With r2SCAN+rVV10 with HSE06 band edges, we obtain for a Li(Hg) center in CsLiHgS2 (space group Cmme, orthorhombic) (at the chemical potential limit most favorable to the defect) a formation energy with Fermi level in mid gap of 0.73 eV.